Crystal; Symmetry; System; Functional; Remark; Result
InBN2; R3m, rhombohedral; -; DFT (PBEsol); -; harmonic average of the effective mass of holes over crystal directions 0.297 m₀
WSeS; P-6m2; +2.4% biaxial strain in the (0001) plane, other dimensions held; DFT-LDA; -; harmonic average of the effective mass of holes over crystal directions 0.677 m₀
GaAlP2; P-4m2, tetragonal; lattice fixed to that of InAlP2; MS2; -; harmonic average of the effective mass of holes over crystal directions 0.277 m₀
Ga4TeSe3; P3m1, trigonal; +1% strain along the [0001] axis, no transverse cell relaxation; PBE+D3(BJ); -; harmonic average of the effective mass of holes over crystal directions 0.166 m₀
Mg2ZnO3; P-3m1, trigonal; -0.8% uniaxial strain parallel to [0001]; DFT (PBEsol); -; "harmonic average of the effective mass of holes over crystal directions 1.071 m₀; E_strained − E_unstrained 0.573 meV per atom; uniaxial stress (tension positive) -2.332 GPa"
Zn3Se2Te; Imm2, orthorhombic; -; DFT-LDA; -; harmonic average of the effective mass of holes over crystal directions 0.195 m₀
2H-copper gallium oxide; -; -; DFT (PBE); doubtful; harmonic average of the effective mass of holes over crystal directions 3.594 m₀
TlSbI4; Cmmm; -; DFT (PBEsol); -; harmonic average of the effective mass of holes over crystal directions 0.332 m₀